compound & symmetry & functional & remark & enthalpy of mixing ΔH$_{mix}$ from the P213 end members IrSbS and IrAsS [meV/atom] \\
\hline
monoclinic Ir$_{2}$SbAsS$_{2}$ & #4 & LDA & doubtful: it includes the strain energy of another functional's geometry & 32.36 \\